Computed values

PBEsol gives the (11-20) facet of CoNiSi4 (R-3m, rhombohedral) (3.8 Å slab) a density of states within about 0.2 eV of the Fermi level of 0.501 states/eV per atom. HSE06@PBE predicts that neutral V_O (next to 2 Ge and 1 Si) in GeSiO4 (Cmmm, orthorhombic) (biaxially strained by -1.5% in the (001) plane (tetragonal {001}), cell of 24 atoms) has a calculated widest gap near the Fermi level of 3.303 eV and a calculated gap between filled and empty levels of 3.303 eV. RPBE gives the (101) facet of nickelous oxide (P42/mmc, tetragonal) (9.7 Å slab) a work function of 4.84 eV. Measurements on NiO (NaCl type, Fm-3m) find a work function of 5.55 eV. MACE-MPA-0 (machine-learned potential) gives In6C3TeS2 (Cm) a bulk modulus of 28 GPa. HSEsol predicts that NaLiHfWO6 (R3, rhombohedral) (remark: doubtful: it includes the strain energy of another functional's geometry) has an energy of mixing from Li2HfWO6 and Na2HfWO6 in the R3 structure of 21.21 meV/atom. PET-OMat-S (machine-learned potential) gives Ge4SnSiN8 (R3m, rhombohedral) a transverse speed of sound in a polycrystal of 4.972 km/s and an elastic Debye temperature of 747.1 K. r2SCAN predicts that P_O in Föppl-structure dilithium peroxide (1/16 substitution) has a net spin moment of the cell of 1 μB and a largest spin moment on one atom of 0.320 μB. r2SCAN+SOC predicts that Ce substituting for Mg in beta-MgPd3 (Pm-3m) (25% Ce) has a density of states within about 0.4 eV of the Fermi level of 0.664 states/eV per atom.